r²SCAN run on Ni₅Ge₃(3 0 1̄) surface (C2/c, #15), without spin polarization finished: E_vac − EF = 4.9 eV
r²SCAN run on ScTi₂Co₃(1 0 3) surface (P4/mmm, #123) finished: E_vac − EF = 4.1 eV
r2SCAN+rVV10 run on Sn₄Sb₂P(0001) surface (R3̄m, #166) finished: E_vac − EF = 4.7 eV
r²SCAN run on Hf₂GaGe(1 1 1) surface (P2₁/m, #11) finished: E_vac − EF = 4.4 eV
r²SCAN run on KCdGe(0 1 0) surface (P2₁/c, #14) finished: E_vac − EF = 2.6 eV
r²SCAN run on BaPd₃Bi₂(2 0 1) surface (C2/m, #12) finished: E_vac − EF = 2.4 eV
r²SCAN run on Rh₇In₃(0 1 0) surface (P2₁/m, #11) finished: E_vac − EF = 4.7 eV
r2SCAN+rVV10 run on Hf₂O(112̄1) surface (P3̄1m, #162) finished: E_vac − EF = 3.7 eV
GGA-PBEsol run on Zr2CuSb3 (P-4m2), (001) surface finished: E_vac − EF = 4.6 eV
r²SCAN run on WGe₂(1 0 3) surface (I4/mmm, #139) finished: E_vac − EF = 4.5 eV
r²SCAN run on Zr₄Re₃(101̄2) surface (P6/mmm, #191) finished: E_vac − EF = 3.9 eV
r²SCAN run on Mg₆GaGe₂(303̄2) surface (P6̄2m, #189) finished: E_vac − EF = 3.8 eV
r2SCAN+rVV10 run on Sc₃Mg₂Tc(101̄2) surface (P3̄m1, #164) finished: E_vac − EF = 3.3 eV
r²SCAN run on TbAl₄(1 0 0) surface (Imma, #74) finished: E_vac − EF = 4.0 eV
r²SCAN run on Th₅Pd₂(2 0 1̄) surface (C2/c, #15) finished: E_vac − EF = 3.4 eV
r²SCAN run on SrCa3Pt (Cmmm), (010) surface finished: E_vac − EF = 2.6 eV
r²SCAN run on Ti₂Be₂Ga(0 1 0) surface (Cmmm, #65) finished: E_vac − EF = 4.8 eV
r2SCAN+rVV10 run on ZrPt6Sn (P4/mmm), (112) surface finished: E_vac − EF = 5.2 eV
r²SCAN run on Sc₂TiPt₃(1 0 3) surface (P4/mmm, #123) finished: E_vac − EF = 3.8 eV
r²SCAN run on Dy₂PtAl₄Si₂(1 0 1) surface (I4/mmm, #139) finished: E_vac − EF = 4.0 eV
r²SCAN run on Ba2Pd3 (Cmce), (010) surface finished: E_vac − EF = 2.3 eV
r²SCAN run on Mn₂As(0 0 1) surface (P4/nmm, #129) finished: E_vac − EF = 3.6 eV
r²SCAN run on Sc₁₂Ni₅Al(1 1 1) surface (Immm, #71), without spin polarization finished: E_vac − EF = 3.6 eV
r2SCAN+rVV10 run on LuScO2 (R-3m), (11-23) surface finished: E_vac − EF = 3.1 eV
r2SCAN+rVV10 run on La₅SnSe₄(0 0 1) surface (I4/m, #87) finished: E_vac − EF = 2.7 eV
r²SCAN run on hcp Hf(112̄2) surface finished: E_vac − EF = 3.7 eV [expt.: Hf (hcp, P63/mmc): work function = 3.9 eV (photoemission)]
GGA-PBEsol run on YNiAl2 (Cmcm), (170) surface, no spin finished: E_vac − EF = 3.3 eV
r²SCAN run on Nb₄WSi₃(4 1 1) surface (I4/mcm, #140) finished: E_vac − EF = 4.2 eV
r²SCAN run on Ti₂Ta₃Mo₄(101̄3) surface (P3̄m1, #164) finished: E_vac − EF = 4.7 eV
r2SCAN+rVV10 run on AsTe (Fm-3m), (110) surface finished: E_vac − EF = 4.4 eV
r²SCAN run on YScAl(0 6 1) surface (Cmcm, #63) finished: E_vac − EF = 3.3 eV
r²SCAN run on Ti₆CO₂(112̄1) surface (P3̄1m, #162) finished: E_vac − EF = 3.7 eV